DFT results

With LDA, we obtain for NaLiHgTe2 (I-4m2) a lowest zone-center optical phonon frequency (negative if imaginary) of 32.60 cm-1.

Calculations on tetragonal Ag3 Mn1 (P4/nmm) with r²SCAN yield a density of states within about 0.2 eV of the Fermi energy of 0.445 states/eV per atom, a spin polarisation of the electronic states near the Fermi level of -33.10 % and a largest on-site spin moment of 3.785 μB.